First-principles data

a-HfO2 with a surface OH coverage of 6.7 per nm², reaction C2H2N3* + H* → triazole at a full inhibitor layer of 1,2,4-triazole (bound by triazole + OH* → C2H2N3* + H2O; 4.2 per nm²), 1.19 nm² cell
functional: transition-state theory on rev-vdW-DF2//r2SCAN+rVV10
remark: r2SCAN+rVV10 missed its lab check on layers' densities and losses; one patch of a glass that a learned potential made; other bonds change too; the loss may only thin the layer
log₁₀ of the net reaction rate per surface site (s⁻¹) at 150 °C, side reactions ignored: 0.6
log₁₀ of the net reaction rate per surface site (s⁻¹) at 250 °C, side reactions ignored: 3.9
log₁₀ of the net reaction rate per surface site (s⁻¹) at 350 °C, side reactions ignored: 5.8
log₁₀ of the net reaction rate per surface site (s⁻¹) at 450 °C, side reactions ignored: 7.0

gas-phase reaction SiCl(OMe)3 → SiCl(OMe)2 + OMe
functional: a collision-limit estimate on CCSD(T)//PBE0-D3(BJ)
remark: not checked against measurements
log10 of an upper bound on the high-pressure rate constant in s⁻¹ at 200 °C: -37.5
log10 of an upper bound on the high-pressure rate constant in s⁻¹ at 300 °C: -27.6
log10 of an upper bound on the high-pressure rate constant in s⁻¹ at 400 °C: -20.5

pristine W(110), O atom (bonded to C, and to W of the surface) of intact adsorbed CO, coverage 0.88 per nm²
functional: r2SCAN+rVV10
r(O-C): 1.26 Å
oxygen–tungsten bond distance to the surface: 2.20 Å
height relative to the topmost heavy atom of the surface before adsorption: 2.2 Å

Si-terminated MoSi2(10-11) slab (hexagonal bulk structure) with CH2C(C)N adsorbed
functional: RPBE//rev-vdW-DF2
remark: the same calculation in rev-vdW-DF2 missed its lab check
reaction energy to form it from the gases CH4, NH3 and H2: 5.09 eV

the gas-phase reaction Mo(NMe2)6 → Mo(NMe2)5 + NMe2
functional: a collision-limit estimate on ωB97M(2)//PBE0-D3(BJ)
remark: not checked against measurements
log10 of an upper bound on the high-pressure rate constant in s⁻¹ at 200 °C: -0.8
log10 of an upper bound on the high-pressure rate constant in s⁻¹ at 300 °C: 3.2
log10 of an upper bound on the high-pressure rate constant in s⁻¹ at 400 °C: 5.9

pristine Al(111), adsorbed product of the step MoO2Cl2 → MoOCl2* + O*, coverage 0.91 per nm²
functional: r2SCAN on r2SCAN+rVV10 geometries
remark: the product may have lower forms
work function Φ of the adsorbate/substrate system: 4.66 eV

(Sc, V) co-doped monoclinic ZrO2 (P21/c) with 9.38% Sc and 9.38% V on the cation sites, stress-free, one quasi-random Zr26Sc3V3O64 cell
functional: r2SCAN
remark: not checked against measurements
mean high-frequency relative permittivity: 5.08

α-GeTe, Ge-site Bi, with the pure elements as reservoirs
functional: HSE06
remark: not checked against measurements
midgap formation energy: 0.27 eV
most stable charge state with the Fermi level at midgap: 1 e
defect formation energy ΔHD,q (q = +1, EF = EV): -0.10 eV